First-principles data

Na₂O₅Te₂ (C2/c, #15) by r²SCAN -> electron effective mass m* 1.60 m_e
AsBeCs (C2/m, #12) by r2SCAN+rVV10 -> electron effective mass m* 0.78 m_e
F₃KPd (Pm3̄m, #221) by r²SCAN -> electron effective mass m* 1.60 m_e
Sc(NO3)3 (P21/c) by r2SCAN+rVV10 -> electron effective mass m* 4.10 m_e
CuPaS3 (Cmcm) by r²SCAN -> electron effective mass m* 8.80 m_e
Ba₃Nb₆O₂₆Si₄ (P6̄2m, #189) by r²SCAN -> electron effective mass m* 1.20 m_e
Cl₆PuRbY (P3̄1c, #163) by r2SCAN+rVV10 -> electron effective mass m* 8.60 m_e
F₆Fr₂GdK (P1̄, #2) by r²SCAN -> electron effective mass m* 1.20 m_e
vacancy-ordered double perovskite Cl₆PdRb₂ (Fm3̄m, #225) by r2SCAN+rVV10 -> electron effective mass m* 0.72 m_e
ordered BaTe₀.₈Se₀.₂ (Immm, #71) by r2SCAN+rVV10 -> electron effective mass m* 0.42 m_e
GaLaSe₂ (Pmc2₁, #26) by r2SCAN+rVV10 -> electron effective mass m* 0.67 m_e
Rb2ZnSnBr6 (R-3) by r2SCAN+rVV10 -> electron effective mass m* 0.31 m_e
Dy4GaSbS9 (Aea2) by r²SCAN -> electron effective mass m* 2.90 m_e
KZnAs (P-6m2) by r2SCAN+rVV10 -> electron effective mass m* 0.10 m_e
PaSe₃Tl (R3̄, #148) by r2SCAN+rVV10 -> electron effective mass m* 22.00 m_e
F₆Rb₅Tl (C2/m, #12) by r²SCAN -> electron effective mass m* 1.30 m_e
CClGd₂N₃ (Cmmm, #65) by r²SCAN -> electron effective mass m* 1.00 m_e
Li2BaGeTeS3 (Cm) by r2SCAN+rVV10 -> electron effective mass m* 0.45 m_e
Ba3SrBiO6 (R-3) by r²SCAN -> electron effective mass m* 1.30 m_e
Ac₂F₄S (R3̄m, #166) by r²SCAN -> electron effective mass m* 0.73 m_e
C₁₈H₂₀N₈O₂Pt (P1̄, #2) by r2SCAN+rVV10 -> electron effective mass m* 5.70 m_e
N₃Na₃Tc (P2₁/c, #14) by r²SCAN -> electron effective mass m* 4.70 m_e
GaPSe₄ (P2₁/c, #14) by r2SCAN+rVV10 -> electron effective mass m* 1.00 m_e
Fe₂Na₃O₆Sn (C2, #5) by r2SCAN+U -> electron effective mass m* 23.00 m_e
AtCs₂O₆Rb₃ (C2/m, #12) by r²SCAN -> electron effective mass m* 0.79 m_e
In3PaF8 (Pm-3m) by r²SCAN -> electron effective mass m* 2.40 m_e
RbKPtC2 (P3m1) by r²SCAN -> electron effective mass m* 0.31 m_e
C₇H₁₁O₁₅S₂Sc₃ (P1̄, #2) by r2SCAN+rVV10 -> electron effective mass m* 17.00 m_e
Ba5In4Te4S7 (Imm2) by r2SCAN+rVV10 -> electron effective mass m* 0.25 m_e
ordered Rb₀.₅K₀.₅NaTe (P4mm, #99) by r2SCAN+rVV10 -> electron effective mass m* 0.25 m_e
LuN (Fm-3m) by r²SCAN -> electron effective mass m* 0.18 m_e
IrLi₄O₅ (I4/m, #87) by r²SCAN -> electron effective mass m* 3.50 m_e